{"formula": "alpha-aluminium oxide", "sg": "R-3c", "case": "Zr atom occupying an Al lattice site, charge -1, spin 1, about C3 symmetry, nucleus: O with 4 Al at 1.86 to 2.00 Å, 3.27 Å from the atom with the most spin, mean of 3 alike", "xc": "r2SCAN on HSE06 geometries", "eQV_zz/h at the ¹⁷O nucleus [MHz]": 2.01, "∫(ρ↑ − ρ↓) dV over the atom's Voronoi cell [electrons]": 0.010}
{"formula": "Cl on O's site in amorphous InGaZnO4 of low density (5.53 g/cm³)", "case": "at an O site originally bonded to Ga at 1.81 Å, Ga at 1.90 Å, In at 2.14 Å, Fermi level at the conduction band minimum, against ½Cl2 and ½O2", "xc": "DD-PBE0", "remark": "a learned potential made the glass; not checked against measurements; one site in one model; the ion has left its site, so it's more like an interstitial near a neutral vacancy", "formation energy in charge state -1 [eV]": 2.04}
{"formula": "wurtzite beryllia", "sg": "P63mc", "case": "B atom occupying a Be lattice site, defect charge -1, B in a relaxed off-site position, scattering by free carriers excluded, 1e20 defects per cm³, at 300 K within the RTA", "xc": "PBEsol (partly with r2SCAN force constants) + T-matrix and Boltzmann transport", "remark": "the same calculation in r2SCAN missed its lab check on dopants that give free carriers; the defect's scattering is probably a little low", "frequency below which phonons carry 50% of the heat [THz]": 7.9, "mean free path below which phonons carry 50% of the heat [nm]": 36}
{"formula": "gas-phase dissociation AlMe2(nBu) → AlMe2 + nBu", "xc": "B2GP-PLYP-D3(BJ)//ωB97X-D3(BJ)", "remark": "not checked against measurements", "D_0 [eV]": 3.28}